First-principles data

orthorhombic SrAgAs (space group #71) by DFT (LDA) (remark: doubtful: it includes the strain energy of another functional's geometry) => energy per atom referenced to the P-6m2 structure 92.73 meV atom⁻¹
1T-TaS2 by OFR2 (remark: doubtful: it includes the strain energy of another functional's geometry) => energy per atom referenced to the P-6m2 structure 23.03 meV atom⁻¹
hexagonal ScAuGa (space group #189) by DFT (LDA) (remark: doubtful: it includes the strain energy of another functional's geometry) => energy per atom referenced to the P-6m2 structure -21.00 meV atom⁻¹
trigonal RbKHgSb (space group #164) by LAK (remark: doubtful: it includes the strain energy of another functional's geometry) => energy per atom referenced to the P-6m2 structure -4.35 meV atom⁻¹